Simulation summary

mBEEF run on Ba2TiTaO6 in Fm-3m finished: heat of formation = -3.3 eV/atom
DFT-HSE06 run on tetragonal Cu₂GaBS₄ in I4̄, +4.5% uniaxial strain along [100], other dimensions held finished: computed energy band gap = 2.9 eV
HSE12s run on tetragonal ScAuAg in I4mm, +1% uniaxial strain along [110] finished: computed energy band gap = 0.0 eV
OFR2 run on rhombohedral HfSi₃C₄ in R3m finished: volume per atom = 12 A^3/atom